A neutral Hg vacancy defect in CuHg₂AlTe₄ (I-42m) was studied in r2SCAN+rVV10, where its vacancy-induced Δμ_tot equals 0.00 μB.

A neutral Ga vacancy in SrGa2Se4 (Cccm) was studied in r2SCAN, where its vacancy-induced Δμ_tot equals 1 μB.

Within r2SCAN, a neutral C vacancy defect in rocksalt TaC (Fm-3m) is found to have a vacancy-induced Δμ_tot of 0.00 μB.

A neutral O vacancy defect in LiHgAsO₄ (I-4) was studied in r2SCAN, where its vacancy-induced Δμ_tot equals 0.00 μB.

A neutral N vacancy defect in Hf₂N (P4₂/mnm) was studied in r2SCAN, where its vacancy-induced Δμ_tot equals 0.00 μB.

A neutral N vacancy in ZrTi3N4 (R-3m) was studied in r2SCAN, where its vacancy-induced Δμ_tot equals 0.00 μB.

Within r2SCAN, a neutral S vacancy defect in Sc₆AsS₄ (Cmcm) is found to have a vacancy-induced Δμ_tot of 0.00 μB.

A neutral O vacancy defect in delafossite CuGaO₂ was studied in HSE06, where its vacancy-induced Δμ_tot equals 0.00 μB.

Within r2SCAN, a neutral Ni vacancy defect in FeNiSi (Pnma) is found to have a vacancy-induced Δμ_tot of 0.76 μB.

Within r2SCAN+rVV10, a neutral Ge vacancy defect in GeSbTe₂Se (Cmc2₁) is found to have a vacancy-induced Δμ_tot of 0.00 μB.

A neutral O vacancy defect in LaBi₃Fe₄O₁₂ (Pm) was studied in r2SCAN+U, where its vacancy-induced Δμ_tot equals 0.00 μB.

Within r2SCAN, a neutral Mo vacancy in GdMoO4F (P21/c) is found to have a vacancy-induced Δμ_tot of 2 μB.

A neutral Sc vacancy defect in Sc₅Sb₂ (Cmcm) was studied in r2SCAN+rVV10, where its vacancy-induced Δμ_tot equals -1.09 μB.

A neutral S vacancy in RbPt2S3 (R-3m) was studied in r2SCAN, where its vacancy-induced Δμ_tot equals 0.00 μB.

A neutral Pd vacancy defect in C15 Laves phase BaPd₂ was studied in r2SCAN, where its vacancy-induced Δμ_tot equals 0.00 μB.

A neutral O vacancy in SrCo2(AsO4)2 (P-1) was studied in r2SCAN+U, where its vacancy-induced Δμ_tot equals 0.00 μB.